formula & space group & case & theory & remark & result \\
\hline
Nb2TaZrN4 & P3m1 & - & PBEsol & - & electronic DOS in a window of about ±0.2 eV centered on the Fermi energy 0.268 states/eV per atom \\
NbInS4 & R-3m & - & PET-OMat-S (machine-learned potential) & - & V/N 21.0 A^3/atom \\
ordered Mg0.25Zn0.75O & P3m1 & -1.2% (11-20) biaxial strain & PET-OMat-S (machine-learned potential) & - & strain energy 1.968 meV per atom; average in-plane normal stress (+ tensile, − compressive) -2.070 GPa \\
ordered Sn0.5Ge0.5O2 & Cmmm & uniaxial [010] strain of +1.5% & PET-MAD-S 1.6 (machine-learned potential) & - & V/N 10.8 A^3/atom \\
NbW2VS8 & Pmm2 & uniaxial [100] strain of +2% & LDA & - & magnetic moment 0.00 μ_B/atom \\
Ti2YKO6 & P4/mmm & P = 3 GPa & PBE & - & change in cell volume -1.643 % \\
TiZrLaKO6 & P2/m & - & r2SCAN & - & lowest optical phonon frequency at Γ (imaginary shown as negative) -248.2 1/cm \\
GaInAl2O6 & R3 & - & PBE & - & unit-cell parameter a 5.069 Å; unit-cell edge length c 13.49 Å; density 5.549 g/cm^3; mean NN distance 1.926 Å \\
Cr4MgCaO8 & Pmmn & - & PBE+U & - & ΔE_f -2.59 eV/atom \\
HgCd3S3Se & P3m1 & - & PBE & doubtful: the gap is so narrow that the bands may be crossed or inverted & theoretical VBM–CBM gap 0.13 eV \\
Ga2In2SSe3 & P3m1 & -1% (0001) biaxial strain & PBE+D3(BJ) & - & V/N 25.7 A^3/atom \\
ZnMgSSe & P3m1 & - & PET-MAD-S 1.6 (machine-learned potential) & - & shear modulus (VRH average) 24.18 GPa; Young's modulus E in the Hill approximation 63.89 GPa; elastic modulus C11 95.62 GPa; elastic modulus C12 46.55 GPa; elastic modulus C13 36.48 GPa; elastic modulus C33 105.0 GPa \\